First-principles data

When Nb2Fe (space group Pmmm) is calculated with GGA-PBEsol, the ρ$_{calc}$ is 8.85 g/cm^3, the energy relative to competing phases is 91 meV/atom and the DOS at the Fermi level is 0.89 per eV per atom.
We ran r²SCAN on Sr$_{5}$C$_{2}$Te (space group Cm, No. 8) and found that its formation energy is -0.43 eV atom⁻¹.
When the (001) surface of LiMnAs (space group P4/nmm) is calculated with r²SCAN, the surface formation energy is 0.50 J/m².
When ZnFeO$_{2}$ (space group Pmc2$_{1}$, No. 26) is calculated with spin-polarised G0W0@HSE06 (with r2SCAN+U's spin-orbit coupling added), the conduction band edge spin splitting (HSE06+G0W0 with SOC) is 0.00 eV, the SOC-corrected G₀W₀ bandgap (HSE06 starting point) is 1.37 eV and the separation between the CBM and the lowest empty d state in spin-orbit-corrected one-shot GW starting from HSE06 is 2.99 eV.
We ran r²SCAN on GaSnO$_{3}$ (space group R$\bar{3}$, No. 148) and found that its magnetization M is 0.00 μ_B/atom.
We ran r²SCAN on the (230) surface of LiCd2InTe4 (space group Pmn21) and found that its surface formation energy is 0.27 J/m².
When Nb6Mn6BeSi3As2 (space group P321) is calculated with r2SCAN+DMFT at 600 K with a fixed double counting, paramagnetic, the DMFT gap in the paramagnetic phase is 0.0 eV, the highest DMFT-calculated instantaneous local moment along the quantization axis is 2.23 μB and the largest long-lived local moment of the paramagnet along a single axis from dynamical mean-field theory is 0.99 μB.
When Ba3Zr2O6 (space group I4/mmm) is calculated with r²SCAN, the ρ$_{calc}$ is 5.96 g/cm^3, the energy relative to competing phases is 102 meV/atom, the cohesive energy per atom is 6.31 eV atom⁻¹ and the DOS at the Fermi level is 0.10 per eV per atom.
We ran r2SCAN+rVV10 on NiAuTe (space group I4/mmm, No. 139) and found that its ρ$_{calc}$ is 11.17 g/cm^3, its energy relative to competing phases is 223 meV/atom, its cohesive energy per atom is 3.66 eV atom⁻¹ and its DOS at the Fermi level is 0.54 per eV per atom.
We ran r²SCAN on Zn3Be2O5 (space group Pna21) and found that its magnetization M is 0.00 μ_B/atom.
When Cu$_{2}$Fe$_{2}$WS$_{5}$ (space group P1, No. 1) is calculated with r2SCAN+rVV10, the ρ$_{calc}$ is 5.47 g/cm^3, the energy relative to competing phases is 103 meV/atom and the cohesive energy per atom is 4.69 eV atom⁻¹.
When CaPd2O2(SeO4) (space group P21/m) is calculated with r²SCAN, the atomic volume is 14.0 A^3/atom.
We ran r2SCAN+U on SrFe$_{4}$V$_{2}$O$_{12}$ (space group R3m, No. 160) and found that its theoretical energy gap is 2.22 eV.
We ran r²SCAN on Cs$_{2}$NbVS$_{5}$ (space group Cm, No. 8) (remark: the magnetic order is undecided) and found that its largest local moment is 1.37 μB, its saturation magnetic polarisation J$_{s}$ is 0.08 T, its magnitude of the spin polarization at the Fermi level is 100 % and its energy gain of the FM state over the most stable alternative spin configuration is 1 meV per magnetic atom.
When ZrTi$_{3}$Cr$_{2}$Mn$_{3}$Fe$_{3}$ (space group P3m1, No. 156) is calculated with r²SCAN, the modulus of elasticity in shear is 78 GPa and the elastic modulus (E) is 191 GPa.
We ran r²SCAN on GaTa3N6 (space group Pna21) and found that its atomic volume is 11.7 A^3/atom.
We ran r²SCAN on Sc$_{2}$MoN$_{4}$ (space group Fd$\bar{3}$m, No. 227) and found that its atomic volume is 12.1 A^3/atom.
We ran r²SCAN on KCuFe2Se4·H2O (space group P41) and found that its formation energy is -0.73 eV atom⁻¹.
When Ba2V5As5 (space group I4/m) is calculated with r²SCAN, the bulk modulus K is 51 GPa.
We ran r²SCAN on Sc6MnNi (space group Pmc21) and found that its ρ$_{calc}$ is 3.74 g/cm^3, its energy relative to competing phases is 34 meV/atom, its cohesive energy per atom is 4.13 eV atom⁻¹ and its DOS at the Fermi level is 0.94 per eV per atom.
We ran r²SCAN on U$_{2}$IrZn$_{3}$ (space group Cmcm, No. 63) (remark: the magnetic order is undecided) and found that its magnetization M is 0.25 μ_B/atom.
When TiVO2 (space group P63/mmc) is calculated with HSE, the Young's modulus E from the HSE06 hybrid functional is 326 GPa, the shear modulus (HSE06) is 137 GPa and the bulk modulus (K) is 177 GPa.
When Cu$_{3}$Be$_{2}$O$_{5}$ (space group P4$_{2}$/mmc, No. 131) is calculated with r2SCAN+U, the maximum altermagnetic spin splitting is 1.15 eV, the mean altermagnetic spin-splitting energy ⟨ΔE⟩ is 0.422 eV and the energy by which the lowest altermagnetic ordering is favored over its best non-AM competitor is 0.1 meV per magnetic atom.
We ran r²SCAN on Fe$_{3}$SnSi (space group Cm, No. 8) (remark: the magnetic order is undecided) and found that its largest local moment is 2.83 μB, its saturation magnetic polarisation J$_{s}$ is 1.11 T, its magnitude of the spin polarization at the Fermi level is 18 % and its energy gain of the FM state over the most stable alternative spin configuration is 0.0 meV per magnetic atom.